First-principles data

Q: What does r²SCAN+rVV10 give for a 2D slab of rhombohedral chromic bromide (1 layer thick)?
A: The VBM depth below vacuum is 6.97 eV.

Task: estimate the optB88-vdW result for the (110) surface of Ba2S3 (space group I41md) (4.2 Å film).
Answer: VBM depth below vacuum 4.29 eV

Task: estimate the PBEsol result for the (001) surface plane of α-cristobalite silicon(IV) oxide (space group #92) (7.0 Å thick film).
Answer: VBM depth below vacuum 8.08 eV
Experimentally, SiO2 (amorphous) has an ionisation energy of 9.4 eV.

Task: estimate the LDA result for the (100) surface plane of θ-aluminum(III) oxide (5.8 Å thick film).
Answer: VBM depth below vacuum 7.33 eV

Q: What does HSE06@PBE give for the (11-20) surface of KAsF6 (space group R-3) (11.1 Å film)?
A: The VBM depth below vacuum is 11.40 eV.

Q: What does PBEsol give for the (11$\bar{2}$0) surface plane of As2 In4 N1 P1 (space group #160) (6.1 Å thick film)?
A: The VBM depth below vacuum is 5.02 eV.

Task: estimate the optB88-vdW result for the (010) surface of Nb2AsP (space group Imm2) (3.4 Å film).
Answer: VBM depth below vacuum 5.06 eV

Q: What does LDA give for the (100) surface plane of t-hafnium(IV) oxide (7.1 Å thick film)?
A: The VBM depth below vacuum is 6.20 eV.

Task: estimate the revPBE result for the (100) surface of R-Nb2O5 (space group C2/m) (6.5 Å film).
Answer: VBM depth below vacuum 5.52 eV
Experimentally, Nb2O5 (phase not stated) has an ionisation energy of 7.79 eV.

Task: estimate the vdW-DF-cx result for a sheet of InSbTe3 (remark: doubtful).
Answer: VBM depth below vacuum 5.26 eV

Q: What does PBEsol+D3 give for the (100) surface plane of As2 Ba2 Pb1 (space group #36) (8.9 Å thick film)?
A: The VBM depth below vacuum is 3.05 eV.

Task: estimate the PBE+D3(BJ) result for the (110) surface plane of Ge2 N2 O1 (space group #44) (11.8 Å thick film).
Answer: VBM depth below vacuum 6.82 eV

Q: What does HSE06 give for a sheet of Ga2SeS (remark: doubtful)?
A: The VBM depth below vacuum is 6.52 eV.

Task: estimate the PBEsol result for a 2D slab of As2 Bi1 Sb1 Se3 Te3 (remark: doubtful).
Answer: VBM depth below vacuum 5.30 eV

Task: estimate the PBE+D3(BJ) result for a sheet of HfZrS2Se2 (space group Cm) (3 layers).
Answer: VBM depth below vacuum 5.73 eV

Task: estimate the LDA result for a 2D slab of Mo1 S1 Te1 (space group #160) (1 layer thick) (remark: doubtful).
Answer: VBM depth below vacuum 6.07 eV

Q: What does PBEsol give for the (100) surface plane of ordered AlP$_{0.5}$As$_{0.5}$ (space group #31) (7.9 Å thick film)?
A: The VBM depth below vacuum is 5.59 eV.

Task: estimate the HSE06@PBE result for a sheet of Hf2ZrS6 (space group C2/m) (1 layer).
Answer: VBM depth below vacuum 6.90 eV

Task: estimate the LDA result for the (11$\bar{2}$0) surface plane of Mg2 S3 Se1 Zn2 (space group #156) (9.9 Å thick film).
Answer: VBM depth below vacuum 6.03 eV

Task: estimate the rev-vdW-DF2 result for a 2D slab of Bi2 Ga1 Sb1 Te6 (space group #8) (1 layer thick) (remark: doubtful).
Answer: VBM depth below vacuum 5.25 eV

Task: estimate the PBE+D3(BJ) result for the (010) surface plane of Al2 Ge1 O7 Si1 (space group #8) (3.9 Å thick film).
Answer: VBM depth below vacuum 5.69 eV

Task: estimate the LDA result for a sheet of InGaSe2 (space group P63mc) (4 layers) (remark: doubtful).
Answer: VBM depth below vacuum 5.14 eV

Task: estimate the HSE06 result for the (110) surface plane of LiAlH$_4$ (lithium alanate) (space group #215) (14.2 Å thick film).
Answer: VBM depth below vacuum 7.63 eV

Q: What does rev-vdW-DF2 give for a 2D slab of 3R-molybdenum(IV) selenide (1 layer thick)?
A: The VBM depth below vacuum is 5.54 eV.

Q: What does PBEsol give for the (11$\bar{2}$0) surface plane of Cd1 Pb1 Te2 (space group #166) (8.8 Å thick film)?
A: The VBM depth below vacuum is 4.74 eV.

Task: estimate the PBEsol result for the (110) surface of AgTaS3 (space group Cmcm) (9.7 Å film).
Answer: VBM depth below vacuum 5.38 eV

Q: What does rVV10 give for a 2D slab of Pt1 Se4 Sn1 (space group #10) (2 monolayers)?
A: The VBM depth below vacuum is 5.57 eV.

Q: What does LDA give for the (11$\bar{2}$0) surface plane of ordered Cd$_{0.5}$Zn$_{0.5}$Se (space group #156) (4.2 Å thick film)?
A: The VBM depth below vacuum is 6.05 eV.

Task: estimate the HSE06@PBE result for the (100) surface of Mg5CdO6 (space group C2/m) (13.9 Å film).
Answer: VBM depth below vacuum 5.61 eV

Task: estimate the HSE03 result for a 2D slab of ordered AlTe$_{0.5}$Se$_{0.5}$ (space group #160) (1 layer thick) (remark: doubtful).
Answer: VBM depth below vacuum 5.54 eV

Q: What does PBEsol give for the (10$\bar{1}$0) surface plane of Al1 Cu2 Ga1 O4 (space group #164) (5.0 Å thick film)?
A: The VBM depth below vacuum is 5.02 eV.

Q: What does vdW-DF-cx give for the (110) surface of vacancy-ordered double perovskite Cs2SnCl6 (space group Fm-3m) (7.3 Å film)?
A: The VBM depth below vacuum is 7.09 eV.